When a Ta-on-Ga substitution in wurtzite GaN (space group P6_3mc) (charge +2, atom: Ga with 4 N at 1.92 to 2.03 Å, 3.3 Å from the defect) is calculated with PBEsol ΔSCF on r²SCAN geometries (remark: such values missed their lab check, which had only other elements), the Ga 2p XPS chemical shift relative to the defect-free host is 0.92 eV.
When HF attack on a GeH2(OH)-SiH3 cluster representing SiGe with Ge–Si bond rupture in aqueous medium (explicit solvation by 3 extra waters, 1 molar etchant, direct channel, not via an adduct) is calculated with r²SCAN-D4/SMD//B3LYP-D4 (remark: this method missed its lab check; the change with temperature is unreliable; ωB97M-V's barriers for Ge and SiGe are far above those from measured etch rates), the log10(k_Eyring/s⁻¹) per bond at 80 °C with 1 mol/L etchant is -9.3.
When an O atom (bonded to 3 In at 2.03 to 2.20 Å) in amorphous multicomponent oxide with In, Ga and Zn cations in a mole ratio of 3:1:2 (undefected host, quenched structure no. 6) is calculated with HSE06 on r²SCAN geometries (remark: such values missed their lab check; a learned potential made the glass), the ¹⁷O quadrupole coupling constant (C_Q) is 3.16 MHz.
We ran r2SCAN meta-GGA on an O atom (neighbours In at 2.15 Å (which has 5 O), In at 2.18 Å (5 O), Zn at 2.21 Å (5 O), In at 2.32 Å (5 O), In at 2.58 Å (6 O); 2.78 Å from the defect) at an O vacancy (charge +1; the missing O was bonded to 2 In and 2 Zn; nearest metals Zn at 1.7 Å, In at 2.1 Å, In at 2.2 Å, Zn at 2.9 Å and Zn at 3.4 Å) in amorphous multicomponent oxide with In, Ga and Zn cations in a mole ratio of 5:1:3 (remark: not checked against measurements; a learned potential made the glass; the structure isn't a minimum in HSE06; it may ionize in a larger cell; this form is never the stable one in HSE06) and found that its ¹⁷O Fermi contact term is -47.3 MHz, its ¹⁷O hyperfine coupling Axx (smallest-magnitude principal value) is -37.4 MHz, its ¹⁷O hyperfine tensor eigenvalue of second-largest magnitude is -37.8 MHz and its ¹⁷O hyperfine coupling Azz (largest-magnitude principal value) is -66.8 MHz.
When the surface dissociation step C2H2(ad) → 2 CH(ad) on molybdenum(110) is calculated with harmonic transition-state theory on r²SCAN+rVV10//rev-vdW-DF2 (remark: the same calculation in rev-vdW-DF2 missed its lab check on barriers), the log10 of the forward rate constant in s⁻¹ at 200 °C is 2.5, the log10 of the forward rate constant in s⁻¹ at 300 °C is 4.4, the log10 of the forward rate constant in s⁻¹ at 400 °C is 5.8, the log10 of the site-normalized backward rate constant in s⁻¹ at unit coverages, 300 °C is 2.1 and the log₁₀ of the surface reaction probability per collision from the gas phase at 300 °C is 0.0.
When the bound vacancy–boron pair in Al (space group Fm-3m) (5-fold Al-coordinated B, including the cost of creating the vacancy, α-rhombohedral B reference state) is calculated with RPBE on rescaled r²SCAN geometries (remark: not checked against measurements), the E_sol (no ZPE) is 1.96 eV.
When the reaction Ti* + 4 F* + 2 Al(CH3)3(g) → Ti vacancy + TiF2(CH3)2(g) + 2 AlF(CH3)2(g) at a top Ti atom (originally bonded to 4 O and 2 F) on fluorinated anatase TiO2(101), with 10.3 F per nm² (1.16 nm² cell) is calculated with rev-vdW-DF2//r²SCAN+rVV10 (remark: r2SCAN+rVV10 missed its lab check on which materials etch), the overall energy of reaction per atom etched is 2.98 eV.
When a Hf atom (bonded to 6 O at 2.07 to 2.48 Å and 1 C at 2.12 Å; bonded to the added C; 2.8 Å into the orthorhombic Hf0.5Zr0.5O2 from the electrode's outer plane that the polarization points towards) at C on O's site (1.4 Å outside the electrode's outer plane that the polarization points towards) in a stack of TiN(111)/Hf0.5Zr0.5O2 (orthorhombic)/TiN(111) + 5.6 O/nm² is calculated with PBEsol ΔSCF on r²SCAN geometries (remark: atoms' shifts narrowly missed their lab check; one small model of the interface; the oxide has a head-to-head domain wall; without the defect, a final state screened by an electron from the metal, up to 1 eV under the poorly screened one; a final state screened by an electron from the metal, up to 1 eV under the poorly screened one; the frozen core made Hf's shifts 21% too large in test molecules), the defect-induced shift in the Hf 4f binding energy of the same atom is -0.72 eV, the ΔEB^initial(Hf 4f) vs. the same atom without the defect is -0.76 eV and the final-state component of the Hf 4f CLS vs. the same atom in the defect-free cell is 0.04 eV.
We ran rev-vdW-DF2 on *NHN → *NH + *N over Ni(111) (remark: not checked against measurements) and found that its reaction energy relative to isolated adsorbed species, without coadsorbate interactions is -1.38 eV.
We ran r²SCAN on HSE06 geometries on a B-on-Si substitution next to a N vacancy in sinoite (Si2N2O) (q = -1, S = 1/2, approximately C1 symmetry) (remark: this charge is never the stable one) and found that its total spin population on the B atoms is 0.29 electrons, its total spin population on the N atoms is 0.16 electrons, its total spin population on the O atoms is 0.09 electrons and its total spin population on the Si atoms is 0.46 electrons.
We ran r2SCAN meta-GGA on an In atom (bonded to 6 O; 3.25 Å from the defect) at an O vacancy holding two H (charge +2; as one H on metal and a hydroxyl; the missing O was bonded to 2 In and 2 Ga; nearest metals Ga at 2.0 Å, In at 2.2 Å, Ga at 2.2 Å, In at 2.7 Å and Ga at 3.4 Å) in amorphous oxide of In and Ga in the atomic ratio 3:1 (remark: not checked against measurements; a learned potential made the glass; without the cell's charged background, about 0.2 eV higher per unit of positive charge; with the core hole its sign may differ) and found that its In 1s BE shift (initial state only) vs. mean In BE of the defect-free film is -0.57 eV and its defect-induced initial-state shift in the In 1s binding energy of the same atom is 0.02 eV.
When t-phase ZrO2 (space group P42/nmc) with 6.25 cation% Si (Zr30Si2O64 SQS supercell, one configuration, matched to the polar phase's (111) plane at -1% biaxial strain, own lowest-energy orientation) is calculated with r²SCAN+rVV10, the CN_eff(Si) is 4.0, the mean bond distance of Si to its bonded neighbours is 1.674 Å, the CN_eff(Zr) is 6.4, the mean bond distance of Zr to its bonded neighbours is 2.137 Å, the CN_eff(O) is 2.9 and the mean bond distance of O to its bonded neighbours is 2.077 Å.
We ran LAK on r²SCAN geometries on a Zn atom (bonded to 5 O; to 4 O without the defect; 2.73 Å from the defect) at interstitial H (charge +1; as a hydroxyl; nearest metals Zn at 2.5 Å, In at 2.7 Å, Zn at 2.7 Å, In at 2.8 Å and Zn at 2.8 Å) in amorphous In-Ga-Zn oxide (In:Ga:Zn = 3:1:1) (remark: such values missed their lab check; a learned potential made the glass) and found that its ⁶⁷Zn quadrupolar coupling constant C_Q is 7.4 MHz.
We ran r2SCAN meta-GGA on w-GaN:Sc with Sc at 25% of cation sites, filling adjacent (0001) cation layers successively (variable-cell relaxation to zero stress, Ga36Sc12N48 supercell, single-domain state) (remark: not checked against measurements) and found that its piezoelectric tensor element e33 is 0.75 C/m², its piezoelectric tensor element e31 is -0.31 C/m², its piezoelectric tensor element e15 is -0.39 C/m² and its piezoelectric stress constant e31,f of a clamped thin film is -0.56 C/m².
When an O atom (bonded to 1 In, 1 Ga and 1 Zn; 3.89 Å from the defect) at interstitial H (charge +1; as a hydroxyl; nearest metals Zn at 2.4 Å, Zn at 2.5 Å, In at 2.7 Å, Ga at 2.7 Å and Zn at 2.8 Å) in amorphous InGaZnO4 generated with a cooling rate of 3 K/ps is calculated with r2SCAN meta-GGA (remark: such values missed their lab check; a learned potential made the glass; includes a lasting rearrangement of the glass), the ¹⁷O quadrupole coupling constant (C_Q) is 5.11 MHz and the quadrupole asymmetry parameter η is 0.34.
When a two-atom system of uncharged Na and I in free space (lowest state identified, atoms colliding head-on, vs. initial relative kinetic energy) is calculated with scalar-relativistic MP2 (remark: not checked against measurements), the minimum approach distance at an energy of 1000 eV is 0.521 Å and the minimum approach distance at an energy of 3000 eV is 0.3481 Å.
When the etch reaction MgCl2(s) + 2 H(Me2amd)(g) → Mg(Me2amd)2(g) + 2 HCl(g) (Me2amd = N,N'-dimethylacetamidinate) of MgCl2 (bulk) (space group R-3m) is calculated with RPBE//r²SCAN+rVV10 (remark: only r2SCAN+rVV10 has a lab check's verdict), the overall energy of reaction per atom etched is 2.31 eV.
When a free-standing (010) film of 6 cation layers cut from monoclinic (P21/c) Hf0.5Zr0.5O2 (Hf and Zr in alternate planes, with 2 HCl taken up on each face per 27 Å² cell) is calculated with HSE06 on r²SCAN+rVV10 geometries (remark: this method missed its lab check; sensitive to the arrangement of H; the k-mesh can miss a band edge), the average bulk-referenced IP of the two surfaces is 9.22 eV.
We ran rev-vdW-DF2 on an ordered monolayer of the phosphonic acid C10H6F17O3P (R-PO(OH)2 → RPO3H* + H*, R = 1H,1H,2H,2H-perfluorodecyl, H* on a surface anion) on bare (0001) surface of α-Al2O3 (coverage 2.04 molecules nm⁻², 2 per surface cell) (remark: this kind of calculation missed its lab check; such tilts were far too large; protons moved, so the layer isn't quite the equation's product; includes a rearrangement of the surface) and found that its average tilt of the tails away from the perpendicular to the surface is 60 degrees.
When Pca2₁ HfO2 with 6.25% Si on the cation sites (uniform switching through the tetragonal structure, (111) film, ε_biax = -2%, one quasirandom Hf30Si2O64 cell) is calculated with GGA-PBEsol (remark: not checked against measurements; the tetragonal structure is distorted), the ferroelectric switching barrier is 12.8 meV per formula unit, the energy of the polarization-reversed state with respect to the starting state, for a fixed dopant arrangement is -0.8 meV per formula unit and the c-axis spontaneous polarization, half the polarization change on switching is 41.0 μC cm⁻².
We ran HSE06 on r²SCAN geometries on an O atom (bonded to 4 In; 2.99 Å from the defect) at interstitial H (charge -1; as H on metal; nearest metals In at 1.9 Å, In at 2.0 Å, In at 2.8 Å, In at 2.8 Å and In at 3.3 Å) in amorphous form of In2O3 (remark: such values missed their lab check; a learned potential made the glass; usually not the lowest form at this charge) and found that its ¹⁷O quadrupole coupling constant (C_Q) is 1.31 MHz.
When a freestanding ZrO2 membrane with (110) faces and 8 cation layers, derived from the monoclinic P21/c polymorph (per face and per 39 Å² cell: 1 O exchanged, each for 2 F) is calculated with one-shot HSE06 on r²SCAN+rVV10 orbitals and geometries (remark: this method missed its lab check; the k-mesh can miss a band edge), the average bulk-referenced IP of the two surfaces is 9.05 eV.
We ran unimolecular rate theory on CCSD(T)//PBE0-D3(BJ) on gaseous CHCCCH (10 Pa in 100 Pa of N2) (remark: the same calculation in ωB97M-V missed its lab check on main-group rates; faster routes may be missing; a large T1 diagnostic; the program warned about an electronic state) and found that its log10 of an upper bound on the total one-step unimolecular decomposition rate in s⁻¹ at 100 °C is -60.2, its log10 of an upper bound on the total one-step unimolecular decomposition rate in s⁻¹ at 200 °C is -43.8, its log10 of an upper bound on the total one-step unimolecular decomposition rate in s⁻¹ at 300 °C is -33.1 and its log10 of an upper bound on the total one-step unimolecular decomposition rate in s⁻¹ at 400 °C is -25.6.
When model 2 of the a-SiO2/a-InGaZnO4 interface with a nearby oxygen vacancy (mixed Ga/In/Zn coordination (1/2/1), 2.1 Å inside a-InGaZnO4 from interface 2) is calculated with HISS (remark: one site in one model; one charge is only metastable; not converged with the cell's size; a charge may be bound only by the small cell; a lower structure may be missing; the same calculation in HSE06 missed its lab check), the (+2/+1) charge transition level above the a-InGaZnO4 VBM is 5.13 eV.
When NiSi2 with an amorphous structure (formed by rapid cooling of the melt) is calculated with GGA-PBEsol (remark: a learned potential made the glass), the typical distance from each Ni atom to its closest Ni neighbor is 2.53 Å, the typical interatomic distance from nickel to the closest silicon is 2.26 Å and the typical distance from each Si atom to its closest Si neighbor is 2.40 Å.
When the aqueous conversion of [Ce(SO4)2(OH)(H2O)3]⁻ (distorted dodecahedral, singlet, ligand bound by 4 sulfuryl O) to [Ce(SO4)2(OH)(H2O)4]⁻ (capped square antiprismatic, singlet, ligand bound by 4 sulfuryl O) (balanced by liquid water; ligand, in any protonation state: sulfate) is calculated with ωB97M-V/SMD//B3LYP-D4 with no outer waters (remark: not checked against measurements), the standard Gibbs energy change (ΔG°, 25 °C) is 12.9 kJ/mol.
When I_P in free-standing monolayer phosphorene is calculated with HSE06 hybrid DFT (remark: such values missed their lab check), the (0/−) CTL above the VBM is 1.70 eV, the (0/−) CTL below the CBM is -0.10 eV and the vacuum-aligned ε(0/-1) is -3.76 eV.
When the gas-phase electron-impact dissociative ionization GeH(NH2)3 + e⁻ → H⁺ + Ge(NH2)3 + 2e⁻ is calculated with r²SCAN-D4//ωB97X-D3(BJ) (remark: not checked against measurements), the thermodynamic threshold (T = 0 K) is 16.84 eV.
When surface decomposition of Cu(C2H4)* to Cu* + C2H4* over Cu(111) is calculated with rev-vdW-DF2 (remark: this method missed its lab check), the forward barrier Ea,fwd, referenced to the adsorbed reactant is 0.79 eV.
We ran r²SCAN+rVV10 on the (10-10) face of beta-Si3N4, initially pristine, after chlorine adsorption to a coverage of 9.1 atoms per nm² (periodic surface cell, 1.32 nm² in area) (remark: a rebuilt layer, which a real surface needn't reach) and found that its vacuum potential energy step change from the unmodified surface, relative to the deep-slab potential is 0.04 eV.
When an O atom (bonded to 2 Ga and 1 Zn; 2.63 Å from the defect) at an O vacancy holding one H (charge -1; as H on metal; the missing O was bonded to 1 In, 1 Ga and 1 Zn; nearest metals Zn at 1.5 Å, Ga at 1.6 Å, In at 2.4 Å, Ga at 3.1 Å and Zn at 3.3 Å) in amorphous In-Ga-Zn oxide (In:Ga:Zn = 1:3:2) is calculated with HSE06 on r²SCAN geometries (remark: such values missed their lab check; a learned potential made the glass; the structure isn't a minimum in HSE06; metals trap two of the electrons, and in HSE06 such forms are almost never as stable as charge +1), the ¹⁷O quadrupole coupling constant (C_Q) is 4.22 MHz.
When the gas-phase dissociative ionization e⁻ + dmae → (CH3)2NCH2CHO⁺ + H + 2 e⁻ (parent molecule: 2-dimethylaminoethoxyl radical) is calculated with B2GP-PLYP-D3(BJ)//ωB97X-D3(BJ) (remark: not checked against measurements), the thermodynamic threshold (T = 0 K) is 8.47 eV.